Calculated properties

compound	space group	system	theory	largest shift of a host atom [Å]
AuAg	R-3m, rhombohedral	N_{i}^{×} defect, periodic cell with 32 atoms	PBE	0.264
YSc3In2N6	Pmm2, orthorhombic	N_{i}^{×} defect, periodic cell with 24 atoms	PBE	0.461
rocksalt CdS	Fm-3m, cubic	S_{i}^{×} defect, periodic cell with 32 atoms	r2SCAN	0.965
TaSiC2	P3m1	neutral Ta interstitial, 36-atom cell	PBE	0.387
GaAlP2	R3m, rhombohedral	Ga_{i}^{×} defect, periodic cell with 28 atoms	PBE	0.288
Cd2SSe	P3m1, trigonal	Se_{i}^{×} defect, periodic cell with 36 atoms	PBE	1.257
NbWSe4	P-6m2, hexagonal	Cu_{i}^{×} defect, 24-atom supercell at -2.4% (0001) epitaxial strain	PBE+D3(BJ)	0.236
LaIn2N3	P-3m1, trigonal	N_{i}^{×} defect, periodic cell with 24 atoms	PBEsol	0.395
cubic Sc2O3	-	Sc_{i}^{×} defect, periodic cell with 40 atoms	PBEsol	0.605
ZrTiSi2	Pmn21, orthorhombic	Zr_{i}^{×} defect, periodic cell with 32 atoms	PBE	3.064
In2GaAlO6	R3, rhombohedral	Li_{i}^{×} defect, periodic cell with 40 atoms	PBE	0.355
InGaAl2N4	P-42m, tetragonal	N_{i}^{×} defect, periodic cell with 32 atoms	LDA	0.654
graphite (C)	P63/mmc	neutral H interstitial, 48-atom cell	rVV10	0.282
SnSSe	I41md	neutral Se interstitial, 24-atom cell	PBEsol	0.980
half-Heusler ScPdSb	F-43m	neutral Cu interstitial, 24-atom cell	r2SCAN	0.041
beta′-MoO3	P21/c, monoclinic	V_{O}^{×} defect (site 2 of 6), periodic cell with 32 atoms	PBEsol	0.478
Y2TaNbO8	P2	neutral Ta interstitial, 24-atom cell	PBE	0.287
Hf2Si	I4/mcm	neutral H interstitial, 24-atom cell	LDA	0.042
GeBiSb3Te7	P3m1, trigonal	Ge_{i}^{×} defect, periodic cell with 36 atoms	rVV10	0.394
KBi2	Fd-3m, cubic	O_{i}^{×} defect, periodic cell with 24 atoms	PBE	0.304
PdAu3	I4/mmm, tetragonal	O_{i}^{×} defect, periodic cell with 32 atoms	PBEsol	0.243
marcasite-type RuSb2	Pnnm	neutral H interstitial, 24-atom cell	PBE	0.112
MgCdSe2	P3m1, trigonal	H_{i}^{×} defect, periodic cell with 36 atoms	r2SCAN	0.622
K3BaSe2Cl	P4/mmm, tetragonal	K_{i}^{×} defect, periodic cell with 28 atoms	PBEsol	0.562
cubic NbC	-	N_{i}^{×} defect, periodic cell with 32 atoms	PBE	0.223
rhombohedral GaF3	-	Cu_{i}^{×} defect, periodic cell with 32 atoms	PBE	0.140
BaTi2As2O	P4/mmm, tetragonal	Ti_{i}^{×} defect, periodic cell with 24 atoms	PBEsol	0.618
NaMgAs	P4/nmm, tetragonal	As_{i}^{×} defect, periodic cell with 48 atoms	r2SCAN	0.595
Au3Cd	Pm-3m, cubic	O_{i}^{×} defect, periodic cell with 32 atoms	PBE	0.370
LiAlS2	R3m, rhombohedral	H_{i}^{×} defect, periodic cell with 28 atoms	PBEsol	0.322
K2TaNbO6	P4/mmm, tetragonal	H_{i}^{×} defect, periodic cell with 30 atoms	PBEsol	0.182
CdZn5O6	P3m1, trigonal	Li_{i}^{×} defect, periodic cell with 36 atoms	PBE	0.171